Simulation summary

Calculations on KAgCdSeS in No. 2 with HSE06 yield a calculated VBM–CBM gap of 2.63 eV.

Calculations on SrGeNb2O8 in No. 12 with DSH yield a calculated VBM–CBM gap of 7.35 eV.

Calculations on ZnSiN2 in I-42d with HSE06 yield a calculated VBM–CBM gap of 4.65 eV.

Calculations on Ca2SnS3 in No. 71 with DD-r2SCANH (remark: doubtful: the cell's symmetry or starting geometry may have kept it from a lower structure) yield a calculated VBM–CBM gap of 2.03 eV.